Compound, Symmetry, System, Functional, Remark, Work function [eV]
NbPtCu(11-20) surface, "P-6m2, #187", d_slab = 6.5 Å, DFT-r2SCAN, -, 4.8
IrNiCu2(110) surface, "P4mm, #99", d_slab = 3.7 Å, DFT-PBEsol, -, 5.1
Nb4W3Mo4, -, "thin (110)-oriented layer, roughly 9 angstroms thick, using the ordered phase's crystallographic axes, outermost tungsten atoms replaced by cobalt", DFT-r2SCAN, doubtful, 4.1
Ti2TaZn6(10-10) surface, "P6/mmm, #191", d_slab = 6.3 Å, DFT-PBEsol, -, 4.8